DFT results

compound, system, functional, remark, result
clean InP(110) surface with an adsorbed Zn_6 cluster, "lowest form found, unreacted with the surface", r²SCAN+rVV10, this method missed its lab check; the intact adatom is only metastable; the flat form isn't level, energy gain per atom on clustering of isolated adatoms (positive if clustering is favourable) 0.08 eV; E_(N−1) + E1 − EN (adsorbed clusters and isolated adatom) 0.23 eV
"a 2-atom Pd cluster on hydroxylated monoclinic HfO2(-111), with 2.3 terminal OH and 2.3 bridging OH per nm²", "lowest form found, unreacted with the surface", GGA-PBEsol, the same calculation in r2SCAN+rVV10 missed its lab check, energy gain per atom on clustering of isolated adatoms (positive if clustering is favourable) -0.19 eV; E_(N−1) + E1 − EN (adsorbed clusters and isolated adatom) -0.39 eV; energy per atom above the bulk-metal reference 1.96 eV; Eb/n relative to isolated gas-phase atoms (positive = bound) 2.49 eV
2-atom Pt nanocluster on a bare rutile TiO2(110) support, "lowest form found, unreacted with the surface", GGA-PBEsol, the same calculation in r2SCAN+rVV10 missed its lab check; depends on the slab's thickness, energy gain per atom on clustering of isolated adatoms (positive if clustering is favourable) 0.84 eV; E_(N−1) + E1 − EN (adsorbed clusters and isolated adatom) 1.69 eV; energy per atom above the bulk-metal reference 2.86 eV
"Sn_2 on O-terminated TiN(111), O filling every site of the next N layer", "lowest form found, unreacted with the surface", GGA-PBEsol, the same calculation in r2SCAN+rVV10 missed its lab check; an idealized termination, energy gain per atom on clustering of isolated adatoms (positive if clustering is favourable) -0.36 eV; E_(N−1) + E1 − EN (adsorbed clusters and isolated adatom) -0.73 eV
Ni_4 on fully CH3-terminated Si(111) (one CH3 on each top Si atom), "lowest form found, unreacted with the surface", rev-vdW-DF2, the same calculation in r2SCAN+rVV10 missed its lab check; an atom lies within the surface; the lowest form lies wholly beneath the top layer; the flat form isn't level, energy gain per atom on clustering of isolated adatoms (positive if clustering is favourable) 0.29 eV; energy per atom above the bulk-metal reference 0.52 eV; energy cost of dividing into two surface-bound clusters with 2 and 2 atoms 0.98 eV
In_3/ML-MoSe2 (ML = monolayer), "lowest form found, unreacted with the surface", rev-vdW-DF2, the same calculation in r2SCAN+rVV10 missed its lab check, energy gain per atom on clustering of isolated adatoms (positive if clustering is favourable) 0.31 eV; E_(N−1) + E1 − EN (adsorbed clusters and isolated adatom) 0.63 eV; Eb/n relative to isolated gas-phase atoms (positive = bound) 1.48 eV
a 6-atom Mg cluster on monolayer MoTe2, "lowest form found, unreacted with the surface", HSE06+D3(BJ)//r²SCAN+rVV10, the same calculation in r2SCAN+rVV10 missed its lab check; the program warned about an electronic state, energy gain per atom on clustering of isolated adatoms (positive if clustering is favourable) 0.50 eV; Eb/n relative to isolated gas-phase atoms (positive = bound) 0.98 eV; energy cost of dividing into two surface-bound clusters with 4 and 2 atoms 0.91 eV
a 2-atom Bi cluster on bare TiC(100), "lowest form found, unreacted with the surface", GGA-PBEsol, the same calculation in r2SCAN+rVV10 missed its lab check, energy gain per atom on clustering of isolated adatoms (positive if clustering is favourable) 0.52 eV; E_(N−1) + E1 − EN (adsorbed clusters and isolated adatom) 1.04 eV; Eb/n relative to isolated gas-phase atoms (positive = bound) 3.17 eV
cluster of 4 Fe atoms on Mo(110), "lowest form found, unreacted with the surface", RPBE, the same calculation in r2SCAN+rVV10 missed its lab check, energy gain per atom on clustering of isolated adatoms (positive if clustering is favourable) 0.26 eV; E_(N−1) + E1 − EN (adsorbed clusters and isolated adatom) 0.46 eV; energy per atom above the bulk-metal reference 0.24 eV; Eb/n relative to isolated gas-phase atoms (positive = bound) 4.03 eV; energy cost of dividing into two surface-bound clusters with 2 and 2 atoms 0.55 eV
a 3-atom Mg cluster on bare GaAs(110), "lowest form found, unreacted with the surface", r²SCAN+rVV10, this method missed its lab check; may include a change of the surface itself; the flat form isn't level, energy gain per atom on clustering of isolated adatoms (positive if clustering is favourable) 0.01 eV; E_(N−1) + E1 − EN (adsorbed clusters and isolated adatom) 0.36 eV; energy per atom above the bulk-metal reference 0.18 eV; Eb/n relative to isolated gas-phase atoms (positive = bound) 1.64 eV
Sn_3 supported on single-layer h-BN, "lowest form found, unreacted with the surface", rev-vdW-DF2, the same calculation in r2SCAN+rVV10 missed its lab check, energy gain per atom on clustering of isolated adatoms (positive if clustering is favourable) 1.52 eV; E_(N−1) + E1 − EN (adsorbed clusters and isolated adatom) 2.58 eV
cluster of 5 Ni atoms on Ir(111), "lowest form found, unreacted with the surface", RPBE, the same calculation in r2SCAN+rVV10 missed its lab check, energy gain per atom on clustering of isolated adatoms (positive if clustering is favourable) 0.27 eV; E_(N−1) + E1 − EN (adsorbed clusters and isolated adatom) 0.59 eV; energy per atom above the bulk-metal reference 0.35 eV; Eb/n relative to isolated gas-phase atoms (positive = bound) 3.78 eV; energy cost of dividing into two surface-bound clusters with 3 and 2 atoms 0.67 eV
Zn_5 cluster on bare TaN(100) with a distorted cubic structure of the substrate, "lowest form found, unreacted with the surface", r²SCAN+rVV10, "this method missed its lab check; a larger cell may hold a lower, longer shape; the slab's magnetism may be an artefact; a soft, vacancy-free slab, unlike the real crystal", energy gain per atom on clustering of isolated adatoms (positive if clustering is favourable) 0.42 eV; E_(N−1) + E1 − EN (adsorbed clusters and isolated adatom) 0.90 eV; energy per atom above the bulk-metal reference 0.46 eV; Eb/n relative to isolated gas-phase atoms (positive = bound) 1.23 eV; energy cost of dividing into two surface-bound clusters with 3 and 2 atoms 0.93 eV
6-atom antimony cluster supported on β-Si3N4(10-10) bearing 4.5 NH2 and 4.5 NH per square nanometre, "lowest form found, unreacted with the surface", rev-vdW-DF2, the same calculation in r2SCAN+rVV10 missed its lab check, energy gain per atom on clustering of isolated adatoms (positive if clustering is favourable) 1.95 eV; E_(N−1) + E1 − EN (adsorbed clusters and isolated adatom) 2.45 eV; Eb/n relative to isolated gas-phase atoms (positive = bound) 2.52 eV; energy cost of dividing into two surface-bound clusters with 4 and 2 atoms 0.73 eV; energy cost of dividing into two surface-bound clusters with 3 and 3 atoms 1.44 eV
a 2-atom Co cluster on bare AlN(10-10), "lowest form found, unreacted with the surface", HSE06+D3(BJ)//r²SCAN+rVV10, the same calculation in r2SCAN+rVV10 missed its lab check, energy gain per atom on clustering of isolated adatoms (positive if clustering is favourable) 0.38 eV; E_(N−1) + E1 − EN (adsorbed clusters and isolated adatom) 0.77 eV; Eb/n relative to isolated gas-phase atoms (positive = bound) 2.73 eV
supported Ag_2 cluster on W(110) with a half-monolayer (2×1) adlayer of O in 3-fold hollows, "lowest form found, unreacted with the surface", RPBE, the same calculation in r2SCAN+rVV10 missed its lab check, energy gain per atom on clustering of isolated adatoms (positive if clustering is favourable) 0.07 eV; E_(N−1) + E1 − EN (adsorbed clusters and isolated adatom) 0.13 eV; energy per atom above the bulk-metal reference 0.33 eV; Eb/n relative to isolated gas-phase atoms (positive = bound) 1.68 eV